Simulation summary

cubic iron (Im-3m), in tension along [111], other stresses relaxed | GGA-PBEsol (remark: past the first instability in PBEsol) | lateral strain ε_lat normal to the plane containing the load axis and [1-10] at 25% longitudinal tensile strain: -4.9 % | lateral strain ε_lat normal to the plane containing the load axis and [1-10] at 27.5% longitudinal tensile strain: -5.3 % | lateral strain ε_lat normal to the plane containing the load axis and [1-10] at 30% longitudinal tensile strain: -5.7 % | lateral strain ε_lat normal to the plane containing the load axis and [1-10] at 32.5% longitudinal tensile strain: -6.2 % | lateral strain ε_lat normal to the plane containing the load axis and [1-10] at 35% longitudinal tensile strain: -6.6 %
cubic platinum dialuminide (Fm-3m), fluorite-type structure, in tension along [110], other stresses relaxed | r2SCAN meta-GGA | transverse strain ε_[001] under an applied tensile strain of 1%: -0.5 % | transverse strain ε_[001] under an applied tensile strain of 2.5%: -1.1 % | transverse strain ε_[001] under an applied tensile strain of 5%: -1.9 % | transverse strain ε_[001] under an applied tensile strain of 7.5%: -2.3 % | transverse strain ε_[001] under an applied tensile strain of 10%: -2.8 % | transverse strain ε_[001] under an applied tensile strain of 12.5%: -3.2 %
cubic indium phosphide (F-43m), in compression along [110], other stresses relaxed | r2SCAN meta-GGA (remark: past the first instability in r2SCAN) | ε_trans along [001] at ε_axial = −14%: 6.6 % | ε_trans along [001] at ε_axial = −16%: 7.3 % | ε_trans along [001] at ε_axial = −18%: 8.3 % | ε_trans along [001] at ε_axial = −19%: 8.2 % | ε_trans along [001] at ε_axial = −20%: 8.1 % | ε_trans along [001] at ε_axial = −20.5%: 7.8 %
hexagonal ruthenium (P6_3/mmc), in tension along [0001], other stresses relaxed | r2SCAN meta-GGA | transverse strain ε_[2-1-10] under an applied tensile strain of 1%: -0.2 % | transverse strain ε_[2-1-10] under an applied tensile strain of 2.5%: -0.5 % | transverse strain ε_[2-1-10] under an applied tensile strain of 5%: -1.0 %
cubic cerium dioxide (Fm-3m), fluorite-type structure, in tension along [111], other stresses relaxed | r2SCAN meta-GGA | lateral strain ε_lat normal to the plane containing the load axis and [1-10] at 15% longitudinal tensile strain: -3.8 % | lateral strain ε_lat normal to the plane containing the load axis and [1-10] at 17.5% longitudinal tensile strain: -4.1 % | lateral strain ε_lat normal to the plane containing the load axis and [1-10] at 20% longitudinal tensile strain: -4.4 %
hexagonal tantalum nitride (P-6m2), WC-type structure, in compression along [10-10], other stresses relaxed | r2SCAN meta-GGA | ε_trans along [-12-10] at ε_axial = −12%: 5.0 % | ε_trans along [-12-10] at ε_axial = −14%: 6.6 % | ε_trans along [-12-10] at ε_axial = −16%: 8.7 % | ε_trans along [-12-10] at ε_axial = −16.6%: 9.5 % | ε_trans along [-12-10] at ε_axial = −18%: 12.2 % | ε_trans along [-12-10] at ε_axial = −20%: 26.7 %
cubic silicon (Fd-3m), in tension along [211], other stresses relaxed | r2SCAN meta-GGA | transverse strain ε_[01-1] under an applied tensile strain of 1%: -0.2 % | transverse strain ε_[01-1] under an applied tensile strain of 2.5%: -0.6 % | transverse strain ε_[01-1] under an applied tensile strain of 5%: -1.1 % | transverse strain ε_[01-1] under an applied tensile strain of 7.5%: -1.4 % | transverse strain ε_[01-1] under an applied tensile strain of 10%: -1.8 % | transverse strain ε_[01-1] under an applied tensile strain of 12.5%: -2.0 %
rhombohedral aluminum oxide (R-3c), corundum-type structure, in compression along [2-1-10], other stresses relaxed | r2SCAN meta-GGA | ε_trans along [01-10] at ε_axial = −12%: 6.4 % | ε_trans along [01-10] at ε_axial = −13%: 7.7 % | ε_trans along [01-10] at ε_axial = −14%: 10.8 %
AlN (P63mc), ordered alloy with B on 1 of 8 Al sites, wurtzite structure, neutral Al7BN8 cell of symmetry P3m1, in tension along [0001], other stresses relaxed | r2SCAN meta-GGA | transverse strain ε_[2-1-10] under an applied tensile strain of 8.8%: -1.3 %
cubic tantalum (Im-3m), in compression along [111], other stresses relaxed | r2SCAN meta-GGA | strain perpendicular to both the compression axis and [1-10] at 0.8% axial shortening: 0.3 % | strain perpendicular to both the compression axis and [1-10] at 2% axial shortening: 0.7 % | strain perpendicular to both the compression axis and [1-10] at 4% axial shortening: 1.5 % | strain perpendicular to both the compression axis and [1-10] at 6% axial shortening: 2.5 % | strain perpendicular to both the compression axis and [1-10] at 8% axial shortening: 3.3 %
trigonal silica (P3_121), α-quartz structure, in tension along [2-1-10], other stresses relaxed | r2SCAN meta-GGA (remark: past the first instability in r2SCAN) | transverse strain ε_[01-10] under an applied tensile strain of 35%: -1.0 % | transverse strain ε_[01-10] under an applied tensile strain of 36.2%: -1.2 %
GaAs (F-43m), in tension along [111], other stresses relaxed | r2SCAN meta-GGA | lateral strain ε_lat normal to the plane containing the load axis and [1-10] at 15% longitudinal tensile strain: -1.3 % | lateral strain ε_lat normal to the plane containing the load axis and [1-10] at 17.5% longitudinal tensile strain: -1.3 %
cubic cadmium telluride (F-43m), in tension along [110], other stresses relaxed | r2SCAN meta-GGA | transverse strain ε_[001] under an applied tensile strain of 15%: -12.1 % | transverse strain ε_[001] under an applied tensile strain of 17.5%: -14.6 % | transverse strain ε_[001] under an applied tensile strain of 20%: -17.2 % | transverse strain ε_[001] under an applied tensile strain of 22.5%: -19.9 % | transverse strain ε_[001] under an applied tensile strain of 23.8%: -21.4 % | transverse strain ε_[001] under an applied tensile strain of 25%: -22.8 %
cubic aluminum (Fm-3m), under a constant hydrostatic pressure of 4 GPa, in tension along [111], other stresses relaxed, stress and strain counted from the hydrostatic state | r2SCAN meta-GGA | lateral strain ε_lat normal to the plane containing the load axis and [1-10] at 1% longitudinal tensile strain: -0.3 % | lateral strain ε_lat normal to the plane containing the load axis and [1-10] at 2.5% longitudinal tensile strain: -0.6 % | lateral strain ε_lat normal to the plane containing the load axis and [1-10] at 5% longitudinal tensile strain: -1.2 % | lateral strain ε_lat normal to the plane containing the load axis and [1-10] at 7.5% longitudinal tensile strain: -1.6 % | lateral strain ε_lat normal to the plane containing the load axis and [1-10] at 10% longitudinal tensile strain: -2.0 % | lateral strain ε_lat normal to the plane containing the load axis and [1-10] at 12.5% longitudinal tensile strain: -2.3 %
orthorhombic titanium disilicide (Fddd), C54 structure, axes b < a < c, in compression along [001], other stresses relaxed | r2SCAN meta-GGA (remark: past the first instability in r2SCAN) | ε_trans along [100] at ε_axial = −16%: 2.8 % | ε_trans along [100] at ε_axial = −16.6%: 3.1 % | ε_trans along [100] at ε_axial = −18%: 3.9 %
NiAl (Pm-3m), in tension along [100], other stresses relaxed | r2SCAN meta-GGA (remark: past the first instability in r2SCAN) | lateral strain ε_lat normal to the plane containing the load axis and [010] at 55% longitudinal tensile strain: -11.4 % | lateral strain ε_lat normal to the plane containing the load axis and [010] at 57.5% longitudinal tensile strain: -11.5 % | lateral strain ε_lat normal to the plane containing the load axis and [010] at 60% longitudinal tensile strain: -11.5 % | lateral strain ε_lat normal to the plane containing the load axis and [010] at 62.5% longitudinal tensile strain: -11.6 % | lateral strain ε_lat normal to the plane containing the load axis and [010] at 65% longitudinal tensile strain: -11.7 % | lateral strain ε_lat normal to the plane containing the load axis and [010] at 67.5% longitudinal tensile strain: -11.8 %
cubic titanium nitride (Fm-3m), in tension along [111], other stresses relaxed | r2SCAN meta-GGA (remark: past the first instability in r2SCAN) | transverse strain ε_[1-10] under an applied tensile strain of 32.5%: -3.7 % | transverse strain ε_[1-10] under an applied tensile strain of 35%: -3.7 % | transverse strain ε_[1-10] under an applied tensile strain of 37.5%: -3.8 % | transverse strain ε_[1-10] under an applied tensile strain of 40%: -3.8 % | transverse strain ε_[1-10] under an applied tensile strain of 42.5%: -4.0 % | transverse strain ε_[1-10] under an applied tensile strain of 45%: -4.1 %
La2O3 (P-3m1), A-type structure, in tension along [10-10], other stresses relaxed | r2SCAN meta-GGA | transverse strain ε_[-12-10] under an applied tensile strain of 15%: -6.8 % | transverse strain ε_[-12-10] under an applied tensile strain of 17.5%: -7.4 % | transverse strain ε_[-12-10] under an applied tensile strain of 20%: -7.9 % | transverse strain ε_[-12-10] under an applied tensile strain of 22.5%: -8.0 % | transverse strain ε_[-12-10] under an applied tensile strain of 24%: -7.9 % | transverse strain ε_[-12-10] under an applied tensile strain of 25%: -7.8 %
Ir (Fm-3m), in tension along [111], other stresses relaxed | r2SCAN meta-GGA (remark: past the first instability in r2SCAN) | lateral strain ε_lat normal to the plane containing the load axis and [1-10] at 10% longitudinal tensile strain: -1.5 % | lateral strain ε_lat normal to the plane containing the load axis and [1-10] at 12.5% longitudinal tensile strain: -1.8 % | lateral strain ε_lat normal to the plane containing the load axis and [1-10] at 15% longitudinal tensile strain: -2.2 % | lateral strain ε_lat normal to the plane containing the load axis and [1-10] at 17.5% longitudinal tensile strain: -2.5 % | lateral strain ε_lat normal to the plane containing the load axis and [1-10] at 20% longitudinal tensile strain: -2.8 % | lateral strain ε_lat normal to the plane containing the load axis and [1-10] at 22.5% longitudinal tensile strain: -3.1 %
monoclinic gallium(III) oxide (C2/m), β-gallia-type structure, axes b < c < a, β = 104°, in tension along [100], other stresses relaxed | r2SCAN meta-GGA | transverse strain ε_[010] under an applied tensile strain of 11.2%: -2.8 % | transverse strain ε_[010] under an applied tensile strain of 12.5%: -3.0 %
cubic ruthenium monosilicide (Pm-3m), in tension along [110], other stresses relaxed | r2SCAN meta-GGA | lateral strain ε_lat normal to the plane containing the load axis and [001] at 1% longitudinal tensile strain: -0.6 % | lateral strain ε_lat normal to the plane containing the load axis and [001] at 2.5% longitudinal tensile strain: -1.3 % | lateral strain ε_lat normal to the plane containing the load axis and [001] at 5% longitudinal tensile strain: -2.4 %
cubic carbon (Fd-3m), in tension along [210], other stresses relaxed | r2SCAN meta-GGA | transverse strain ε_[001] under an applied tensile strain of 15%: -1.1 % | transverse strain ε_[001] under an applied tensile strain of 17.5%: -1.2 %
tetragonal molybdenum disilicide (I4/mmm), C11b structure, under a constant hydrostatic pressure of 8 GPa, in tension along [001], other stresses relaxed, stress and strain counted from the hydrostatic state | r2SCAN meta-GGA (remark: past the first instability in r2SCAN) | transverse strain ε_[100] under an applied tensile strain of 12.5%: -2.3 % | transverse strain ε_[100] under an applied tensile strain of 15%: -2.7 % | transverse strain ε_[100] under an applied tensile strain of 17.5%: -3.0 % | transverse strain ε_[100] under an applied tensile strain of 20%: -3.4 % | transverse strain ε_[100] under an applied tensile strain of 22.5%: -3.7 % | transverse strain ε_[100] under an applied tensile strain of 25%: -4.2 %
SiC (F-43m), in tension along [110], other stresses relaxed | r2SCAN meta-GGA | transverse strain ε_[001] under an applied tensile strain of 30%: -12.1 % | transverse strain ε_[001] under an applied tensile strain of 32.5%: -13.4 % | transverse strain ε_[001] under an applied tensile strain of 35%: -14.4 % | transverse strain ε_[001] under an applied tensile strain of 37.5%: -15.3 %
rhombohedral lithium niobate (R3c), LiNbO3-type structure, in tension along [10-11], other stresses relaxed | r2SCAN meta-GGA (remark: past the first instability in r2SCAN) | transverse strain ε_[-12-10] under an applied tensile strain of 9.4%: -0.9 %
cubic cobalt disilicide (Fm-3m), fluorite-type structure, under a constant hydrostatic pressure of 8 GPa, in tension along [111], other stresses relaxed, stress and strain counted from the hydrostatic state | r2SCAN meta-GGA (remark: the structure may change to another form before the highest stress; past the first instability in r2SCAN) | lateral strain ε_lat normal to the plane containing the load axis and [1-10] at 25% longitudinal tensile strain: -5.9 % | lateral strain ε_lat normal to the plane containing the load axis and [1-10] at 27.5% longitudinal tensile strain: -6.4 % | lateral strain ε_lat normal to the plane containing the load axis and [1-10] at 30% longitudinal tensile strain: -6.8 % | lateral strain ε_lat normal to the plane containing the load axis and [1-10] at 32.5% longitudinal tensile strain: -7.4 % | lateral strain ε_lat normal to the plane containing the load axis and [1-10] at 35% longitudinal tensile strain: -8.0 %
cubic copper (Fm-3m), in compression along [111], other stresses relaxed | r2SCAN meta-GGA (remark: past the first instability in r2SCAN) | ε_trans along [1-10] at ε_axial = −14%: 7.0 % | ε_trans along [1-10] at ε_axial = −16%: 8.9 % | ε_trans along [1-10] at ε_axial = −18%: 11.0 % | ε_trans along [1-10] at ε_axial = −20%: 13.4 %
cubic boron arsenide (F-43m), in tension along [100], other stresses relaxed | r2SCAN meta-GGA | transverse strain ε_[010] under an applied tensile strain of 15%: -1.4 % | transverse strain ε_[010] under an applied tensile strain of 17.5%: -1.4 % | transverse strain ε_[010] under an applied tensile strain of 20%: -1.3 % | transverse strain ε_[010] under an applied tensile strain of 22.5%: -1.2 % | transverse strain ε_[010] under an applied tensile strain of 25%: -1.1 % | transverse strain ε_[010] under an applied tensile strain of 27.5%: -1.0 %
Nb (Im-3m), in tension along [110], other stresses relaxed | r2SCAN meta-GGA (remark: the structure may change to another form before the highest stress; past the first instability in r2SCAN) | lateral strain ε_lat normal to the plane containing the load axis and [001] at 45% longitudinal tensile strain: -7.2 %
monoclinic hafnia (P2_1/c), baddeleyite structure, axes a < b < c, β = 100°, in tension along [101], other stresses relaxed | r2SCAN meta-GGA | lateral strain ε_lat normal to the plane containing the load axis and [010] at 6.2% longitudinal tensile strain: -1.5 % | lateral strain ε_lat normal to the plane containing the load axis and [010] at 7.5% longitudinal tensile strain: -1.7 %
tetragonal tungsten disilicide (I4/mmm), C11b structure, under a constant hydrostatic tension of 2 GPa, in tension along [001], other stresses relaxed, stress and strain counted from the hydrostatic state | r2SCAN meta-GGA | transverse strain ε_[100] under an applied tensile strain of 1%: -0.2 % | transverse strain ε_[100] under an applied tensile strain of 2.5%: -0.4 % | transverse strain ε_[100] under an applied tensile strain of 5%: -0.8 % | transverse strain ε_[100] under an applied tensile strain of 7.5%: -1.2 %
tetragonal BTO (P4mm), tetragonal perovskite structure, in tension along [110], other stresses relaxed | r2SCAN meta-GGA (remark: in r2SCAN the structure is unstable, or nearly so, even before it's strained) | transverse strain ε_[001] under an applied tensile strain of 15%: -6.4 % | transverse strain ε_[001] under an applied tensile strain of 17.5%: -6.9 % | transverse strain ε_[001] under an applied tensile strain of 20%: -7.4 % | transverse strain ε_[001] under an applied tensile strain of 22.5%: -7.8 % | transverse strain ε_[001] under an applied tensile strain of 25%: -8.2 % | transverse strain ε_[001] under an applied tensile strain of 27.5%: -8.3 %